DFT results

We ran PBEsol on a L10 TiGa(110) slab (slab thickness = 9.8 Å) and found that its E<sub>vac</sub> − E<sub>F</sub> is 4.08 eV. When orthorhombic ZrTiSi<sub>2</sub> [Pmc2<sub>1</sub>, no. 26] is calculated with LDA, the average volume per atom is 15.7 Å3/atom. We ran LDA on orthorhombic Tl<sub>2</sub>ClI [Amm2, no. 38] and found that its calculated energy gap is 1.40 eV. When monoclinic Zn<sub>5</sub>SSe<sub>2</sub>Te<sub>2</sub> [Cm, no. 8] is calculated with PET-OMat-S (machine-learned potential), the incompressibility is 51 GPa. When an orthorhombic Fe<sub>3</sub>CoB<sub>2</sub>(110) slab [Fmm2, no. 42] (slab thickness = 5.4 Å) is calculated with PBE, the E<sub>vac</sub> − E<sub>F</sub> is 4.28 eV. We ran PBEsol on Ni<sub>Zn</sub> (site 1 of 3) in cubic Co<sub>2</sub>Zn<sub>11</sub> [I-43m, no. 217] (site fraction 1/22) (remark: doubtful) and found that its density of electronic states g(E) within roughly 0.4 eV on either side of the Fermi level is 0.471 states/eV per atom and its spin polarisation in the vicinity of the Fermi level is -8.99 %. We ran PBE on trigonal NbWCN [P3m1, no. 156] and found that its average volume per atom is 10.8 Å3/atom. We ran MS2 on hexagonal Hf<sub>3</sub>Fe<sub>3</sub>Pb<sub>2</sub>Ge [P-6, no. 174] and found that its net magnetic moment μ is 0.54 μ_B/atom. When Mn<sub>In</sub> in rhombohedral InCu<sub>3</sub>O<sub>2</sub> [R-3m, no. 166] (site fraction 1/4) is calculated with PBE, the substitution energy is 0.37 eV. We ran PET-OMat-S (machine-learned potential) on InAl2Sb3 [Imm2] and found that its average volume per atom is 32.1 Å3/atom. When a neutral F interstitial in NiO [R-3m] (28-atom cell, Ni-rich) is calculated with r2SCAN (remark: doubtful: it includes the strain energy of another functional's geometry), the formation enthalpy is 3.15 eV. When a neutral Ge vacancy in Ti2SiGe [P2/m] (24-atom cell, from the pure elements) is calculated with PBEsol (remark: doubtful: it includes the strain energy of another functional's geometry), the formation enthalpy is 2.07 eV. When orthorhombic SnGeSi<sub>2</sub>O<sub>8</sub> [Immm, no. 71] is calculated with PBEsol, the average volume per atom is 9.3 Å3/atom. We ran PET-OMAD-S (machine-learned potential) on a trigonal PdAuCuSn<sub>2</sub>(11-20) slab [P3m1, no. 156] (slab thickness = 8.9 Å) and found that its γ<sub>surf</sub> is 0.79 J/m^2. When an orthorhombic AlInGaPSb<sub>2</sub>(110) slab [C222<sub>1</sub>, no. 20] (slab thickness = 5.7 Å) is calculated with LDA, the calculated energy gap is 0.65 eV. When B2 CoFe is calculated with PBEsol, the maximum atom-resolved spin moment is 2.703 Bohr magnetons. When it is measured, the ordered moment is 2.9 μB (for Fe, ordered alloy, neutron diffraction and magnetometer). We ran rigid-ion Morse (force field) on an alpha-PbO2-type tin dioxide(100) slab (slab thickness = 4.8 Å) and found that its γ<sub>surf</sub> is 2.62 J/m^2. We ran r2SCAN on a tetragonal LaRu<sub>2</sub>P<sub>2</sub>(101) slab [I4/mmm, no. 139] (slab thickness = 3.8 Å) and found that its density of electronic states g(E) within roughly 0.2 eV on either side of the Fermi level is 1.135 states/eV per atom. We ran PBEsol on an A-type yttrium oxide(0001) slab (slab thickness = 5.8 Å) and found that its EA is 2.49 eV. In the lab, Y2O3 (Ia-3) shows an electron affinity of 1.84 eV. When Al<sub>Si</sub> in zinc-blende silicon carbide (site fraction 1/27) is calculated with SevenNet-l3i5 (machine-learned potential), the substitution energy is 0.66 eV. We ran rSCAN on V<sub>O</sub><sup>×</sup> (site 6 of 6) in trigonal La<sub>3</sub>YO<sub>6</sub> [P3m1, no. 156] (30-atom supercell, elemental reference states) (remark: doubtful: it includes the strain energy of another functional's geometry) and found that its formation enthalpy is 6.75 eV. When a monoclinic AlB<sub>3</sub>N<sub>2</sub>P<sub>2</sub>(010) slab [Cm, no. 8] (slab thickness = 6.1 Å) is calculated with r2SCAN, the EA is 3.77 eV. We ran HSE06@PBE on Zn2PI [R3m] and found that its calculated direct band gap is 1.780 eV. When the (100) surface of RuIr6 [C2/m] (8.5 Å film) is calculated with PBE, the E<sub>vac</sub> − E<sub>F</sub> is 5.08 eV.